First-principles data

amorphous SiO$_2$ with 4.1 OH groups per square nanometer, reaction O-H* + (O)2Si(SiCl3)Cl* → (O)3Si(SiCl3)* + HCl (later ligand exchange; following O-H* + Si2Cl6 → O-Si(SiCl3)Cl2* + HCl and then O-H* + O-Si(SiCl3)Cl2* → (O)2Si(SiCl3)Cl* + HCl; the grafted Si is bonded to two O of the surface; SiCl3 = trichlorosilyl), slab model with a 1.45 nm² lateral cell by RPBE//r2SCAN+rVV10 (remark: r2SCAN+rVV10 missed its lab check on barriers; may be largely strain; one patch of a glass that a learned potential made) → forward reaction barrier, E$_a$,fwd 2.72 eV, reverse activation energy from the adsorbed products 0.93 eV
H-covered Si(001)-2×1 with rebonded SB steps, reaction SiH4(g) + H* → SiH3* + H2(g) (exchange with a surface group; the molecule's Si atom gives one of its own H atoms to the leaving group, and takes the surface's) at a surface Si atom that is rebonded to a step, 4.73 nm² cell by HSE06-D3(BJ)//r2SCAN+rVV10 (remark: not checked against measurements) → E$_a$ (relative to the adsorbed state) 2.28 eV, saddle-point energy relative to the separated reactants 2.00 eV, reverse activation energy from the adsorbed products 2.34 eV, overall reaction barrier, maximum energy rise from any state to a subsequent state, including product desorption 2.28 eV
bare anatase TiO2(101), etch step *Ti + *OH + HCl(g) → *Ti-Cl + H2O(g) (HCl turning OH into H2O; once the site has reacted with 1 HCl), 1.16 nm² cell by rev-vdW-DF2//r2SCAN+rVV10 (remark: not checked against measurements; the barrier may be largely the molecule's release from another site) → activation energy E$_a$, referenced to the adsorbed state 0.53 eV, transition-state energy vs. reactants at infinite separation -0.10 eV, reverse activation energy from the adsorbed products 0.47 eV, overall activation energy with desorption included, taken as the largest climb from any state to a later one 0.67 eV
α-AlF3(01-12) at its sixfold site, ligand transfer F* + Zn(CH3)2 → CH3* + ZnF(CH3), which hands CH3 to a top Al atom (originally bonded to 6 F), 1.92 nm² cell by rev-vdW-DF2//r2SCAN+rVV10 (remark: r2SCAN+rVV10 missed its lab check on barriers; a higher saddle may lie on the way; a lower path may exist; the barrier may be largely the molecule's release from another site; the saddle may be that of another motion) → activation energy E$_a$, referenced to the adsorbed state 1.91 eV, transition-state energy vs. reactants at infinite separation 1.05 eV, reverse activation energy from the adsorbed products 0.22 eV, overall activation energy with desorption included, taken as the largest climb from any state to a later one 1.91 eV